HfPtSn (F-43m) by Meep, on r2SCAN with the gap of HSE06 → extinction ratio of the wire-grid polariser at a wavelength of 365 nm 50.5 dB, wire-grid polarizer transmittance at 365 nm 56 %
Re8CuAl5 (P4/mmm) by Meep, on r2SCAN → extinction ratio of the wire-grid polariser at a wavelength of 365 nm 48.5 dB, wire-grid polarizer transmittance at 365 nm 58 %
As7Ge8HfSeTa7 (Pm) by Meep, on r2SCAN → extinction ratio of the wire-grid polariser at a wavelength of 365 nm 55.2 dB, wire-grid polarizer transmittance at 365 nm 59 %
Cr2N (P21/c) by Meep, on r2SCAN → extinction ratio of the wire-grid polariser at a wavelength of 365 nm 32.7 dB, wire-grid polarizer transmittance at 365 nm 65 %
Ag5CuO8 (P-1), gap: HSE06, wavelength: 365, period: 100, width: 30, height: 150 by Meep, on r2SCAN+U → extinction ratio of the wire-grid polariser at a wavelength of 365 nm 22.5 dB, wire-grid polarizer transmittance at 365 nm 65 %
CoMnSi4 (C2/m) by Meep, on r2SCAN with the gap of HSE06 → extinction ratio of the wire-grid polariser at a wavelength of 365 nm 46.7 dB, wire-grid polarizer transmittance at 365 nm 60 %
PdSeSn (Pca21) by Meep, on r2SCAN → extinction ratio of the wire-grid polariser at a wavelength of 365 nm 31.1 dB, wire-grid polarizer transmittance at 365 nm 67 %
SeTeW (P63mc) by Meep, on r2SCAN+rVV10 with the gap of HSE06 → extinction ratio of the wire-grid polariser at a wavelength of 365 nm 38.5 dB, wire-grid polarizer transmittance at 365 nm 60 %
CoMnP4 (P21212) by Meep, on r2SCAN → extinction ratio of the wire-grid polariser at a wavelength of 365 nm 52.4 dB, wire-grid polarizer transmittance at 365 nm 54 %
In2Lu2SeTe3 (R3m) by Meep, on r2SCAN with the gap of HSE06 → extinction ratio of the wire-grid polariser at a wavelength of 365 nm 48.9 dB, wire-grid polarizer transmittance at 365 nm 56 %
chalcopyrite CdSb2Si by Meep, on r2SCAN+rVV10 with the gap of HSE06 → extinction ratio of the wire-grid polariser at a wavelength of 365 nm 47.5 dB, wire-grid polarizer transmittance at 365 nm 60 %
Ni5Te4 (I4/m) by Meep, on r2SCAN → extinction ratio of the wire-grid polariser at a wavelength of 365 nm 17.1 dB, wire-grid polarizer transmittance at 365 nm 63 %
AuGe2 (Pbca), gap: HSE06, wavelength: 365, period: 100, width: 30, height: 150 by Meep, on r2SCAN → extinction ratio of the wire-grid polariser at a wavelength of 365 nm 32.5 dB, wire-grid polarizer transmittance at 365 nm 73 %
Sc3PtAu2Si2Sb (Imm2) by Meep, on r2SCAN with the gap of HSE06 → extinction ratio of the wire-grid polariser at a wavelength of 365 nm 39.9 dB, wire-grid polarizer transmittance at 365 nm 63 %
Y3Ta3OsIr4PtSb6 (Pmm2) by Meep, on r2SCAN with the gap of HSE06 → extinction ratio of the wire-grid polariser at a wavelength of 365 nm 58.9 dB, wire-grid polarizer transmittance at 365 nm 58 %
BeIr2Ti (Fm-3m), gap: HSE06, wavelength: 365, period: 100, width: 30, height: 150 by an index that was given by hand (remark: with an index that was given by hand) → extinction ratio of the wire-grid polariser at a wavelength of 365 nm 63.2 dB, wire-grid polarizer transmittance at 365 nm 58 %, n (film, λ = 365 nm) 3.95, extinction coefficient κ of the film at a wavelength of 365 nm 2.47
O4Pd3Sr (Pm-3n) by Meep, on r2SCAN → extinction ratio of the wire-grid polariser at a wavelength of 365 nm 14.5 dB, wire-grid polarizer transmittance at 365 nm 63 %
Sc4Rh7As6 (Im-3m) by Meep, on r2SCAN → extinction ratio of the wire-grid polariser at a wavelength of 365 nm 34.9 dB, wire-grid polarizer transmittance at 365 nm 64 %
Al4Be20Co4RuSi (R3m) by Meep, on r2SCAN with the gap of HSE06 → extinction ratio of the wire-grid polariser at a wavelength of 365 nm 61.3 dB, wire-grid polarizer transmittance at 365 nm 59 %
CaCu2O4 (I41/a) by Meep, on r2SCAN with the gap of HSE06 → extinction ratio of the wire-grid polariser at a wavelength of 365 nm 17.7 dB, wire-grid polarizer transmittance at 365 nm 73 %
Ag3Ge5P6 (I-43m), gap: HSE06, wavelength: 365, period: 100, width: 30, height: 150 by an index that was given by hand (remark: with an index that was given by hand) → extinction ratio of the wire-grid polariser at a wavelength of 365 nm 59.2 dB, wire-grid polarizer transmittance at 365 nm 58 %, n (film, λ = 365 nm) 3.96, extinction coefficient κ of the film at a wavelength of 365 nm 2.38
CoRuSi3 (P-4c2) by Meep, on r2SCAN → extinction ratio of the wire-grid polariser at a wavelength of 365 nm 33.9 dB, wire-grid polarizer transmittance at 365 nm 64 %
NORe3 (P-3m1) by Meep, on r2SCAN → extinction ratio of the wire-grid polariser at a wavelength of 365 nm 54.9 dB, wire-grid polarizer transmittance at 365 nm 59 %
CuO2Pd (Pmna) by Meep, on r2SCAN+U with the gap of HSE06 → extinction ratio of the wire-grid polariser at a wavelength of 365 nm 14.3 dB, wire-grid polarizer transmittance at 365 nm 76 %
Mo3N2 (R-3m) by Meep, on r2SCAN → extinction ratio of the wire-grid polariser at a wavelength of 365 nm 43.2 dB, wire-grid polarizer transmittance at 365 nm 62 %
InSn3As (Imm2) by Meep, on r2SCAN → extinction ratio of the wire-grid polariser at a wavelength of 365 nm 45.9 dB, wire-grid polarizer transmittance at 365 nm 61 %
As3Ge4HfSeTa3 (P4mm) by Meep, on r2SCAN → extinction ratio of the wire-grid polariser at a wavelength of 365 nm 55.8 dB, wire-grid polarizer transmittance at 365 nm 59 %
Li2MgCdBi2 (P-4m2), gap: own, wavelength: 365, period: 100, width: 30, height: 150 by Meep, on r2SCAN+rVV10 → extinction ratio of the wire-grid polariser at a wavelength of 365 nm 59.9 dB, wire-grid polarizer transmittance at 365 nm 57 %
Bi2Hf4Ir5RhSb4Ti2 (P-4m2), gap: G0W0, wavelength: 365, period: 100, width: 30, height: 150 by Meep, on r2SCAN with the gap of G0W0@r2SCAN → extinction ratio of the wire-grid polariser at a wavelength of 365 nm 49.3 dB, wire-grid polarizer transmittance at 365 nm 60 %
OsTe3 (Pnnm) by Meep, on r2SCAN+rVV10 → extinction ratio of the wire-grid polariser at a wavelength of 365 nm 36.8 dB, wire-grid polarizer transmittance at 365 nm 63 %
CRu3Ta (Pm-3m) by Meep, on r2SCAN+rVV10 → extinction ratio of the wire-grid polariser at a wavelength of 365 nm 41.4 dB, wire-grid polarizer transmittance at 365 nm 67 %